DFT results

r²SCAN gives HfPdF6 (space group No. 225) a zz component of the Pd electric-field-gradient tensor in its principal axis system of 0.00 ×10²¹ V/m², a zz component of the Hf electric-field-gradient tensor in its principal axis system of -0.053 ×10²¹ V/m², an asymmetry parameter of the electric field gradient at Hf of 0.00, a modulus of the hafnium nuclear quadrupole coupling e²Qq/h of 4.35 MHz, a highest-frequency Hf NQR line of 0.933 MHz and a zz component of the F electric-field-gradient tensor in its principal axis system of 9.54 ×10²¹ V/m².